| Crystal | Space group | Method | Average phonon frequency of the S atoms [cm⁻¹] |
|---|---|---|---|
| CdS | R3m | r2SCAN+rVV10 | 250 |